- interstitial oxygen near the interface between amorphous Al₂O₃ and the underlying amorphous InGa₃Zn₂O₈, 0.2 Å into the amorphous Al2O3 from interface 1, bonded to 1 Ga + 1 O at charge +1, bonded to 2 Ga + 1 Zn at charge -2: HSE06 (remark: one site in one model; this method missed its lab check; includes rebonding) vertical charge transition level above the VBM of amorphous InGa₃Zn₂O₈ (charge +1 → 0) 3.70 eV, Franck-Condon relaxation energy in charge state 0 after the vertical transition from +1 1.95 eV, ΔQ between the relaxed geometries of charge states +1 and 0 8.4 amu^½ Å